| crystal | space group | case | theory | remark | result |
|---|---|---|---|---|---|
| TaGe2 (tantalum digermanide) | Pnma, no. 62 | ε = +1.5% along [100], all other strain components zero | hybrid DFT (HSE06) | - | density of states within about 0.4 eV of the Fermi energy 0.367 states/eV per atom |
| Co2Nb | P6_3/mmc, no. 194 | -4.5% (10-10) biaxial strain | DFT (PBEsol) | - | density of states within about 0.4 eV of the Fermi energy 1.359 states/eV per atom; spin polarization near the Fermi level -8.02 %; maximum site-projected spin moment 0.748 Bohr magnetons; energy relative to the unstrained structure 80.40 meV/atom; average in-plane stress (σxx + σyy)/2 (tensile > 0) -24.76 GPa |
| Mn2Pd3Al | P4mm | spins ferromagnetic | DFT-LDA | - | density of states within about 0.4 eV of the Fermi energy 0.610 states/eV per atom; spin polarization near the Fermi level -8.08 %; maximum site-projected spin moment 3.598 Bohr magnetons |
| CuPd3Mg4 | Cmcm, no. 63 | - | optPBE-vdW | - | density of states within about 0.4 eV of the Fermi energy 0.351 states/eV per atom |
| BiSc4Se3 | P2/c, no. 13 | - | HSEsol | - | density of states within about 0.4 eV of the Fermi energy 0.444 states/eV per atom |
| MoO2 (molybdenum dioxide) | Pa-3, no. 205 | - | hybrid DFT (HSE06) | - | density of states within about 0.4 eV of the Fermi energy 0.132 states/eV per atom; spin polarization near the Fermi level 99.99 %; maximum site-projected spin moment 1.931 Bohr magnetons |
| Mn6C2O | P4_2/mnm, no. 136 | - | DFT (r2SCAN) | - | density of states within about 0.4 eV of the Fermi energy 0.462 states/eV per atom; spin polarization near the Fermi level -7.75 %; maximum site-projected spin moment 2.979 Bohr magnetons |
| CrPS2 | C2/m, no. 12 | - | DFT (r2SCAN) | - | density of states within about 0.4 eV of the Fermi energy 0.266 states/eV per atom; maximum site-projected spin moment 2.778 Bohr magnetons |
| Bi2GaIn | Fdd2, no. 43 | - | DFT (PBEsol) | - | density of states within about 0.4 eV of the Fermi energy 0.121 states/eV per atom |
| AlPd6Sb | P4/mmm, no. 123 | - | N12 | - | density of states within about 0.4 eV of the Fermi energy 0.456 states/eV per atom |
| B1 indium nitride | - | - | BEEF-vdW | doubtful: the average over energy may be far from the value at the Fermi level itself, and can even change the other way | density of states within about 0.4 eV of the Fermi energy 0.247 states/eV per atom |
| Pt14NbTi | P-1, no. 2 | - | r²SCAN+rVV10 | - | density of states within about 0.4 eV of the Fermi energy 0.823 states/eV per atom |
| Ni4B3 | Pnma | at 9 GPa | DFT-LDA | - | density of states within about 0.4 eV of the Fermi energy 0.335 states/eV per atom |
| mu-Co7Nb6 | R-3m, no. 166 | uniaxial strain ∥ [0001]: +2% | DFT (PBEsol) | - | density of states within about 0.4 eV of the Fermi energy 1.317 states/eV per atom; energy relative to the unstrained structure 4.952 meV/atom; σ (uniaxial, tension positive) 6.102 GPa |
| PdTiGe | Pnma, no. 62 | - | DFT (r2SCAN) | - | density of states within about 0.4 eV of the Fermi energy 0.414 states/eV per atom; VRH shear modulus G 75.87 GPa; polycrystalline Young's modulus (Hill) 197.4 GPa; νH 0.301; aggregate compressional wave velocity VP 5.734 km/s; transverse sound velocity vt of the polycrystalline aggregate 3.059 km/s |
| Ca4Ag4Bi3Sb | I4mm | - | hybrid DFT (HSE06) | - | density of states within about 0.4 eV of the Fermi energy 0.045 states/eV per atom |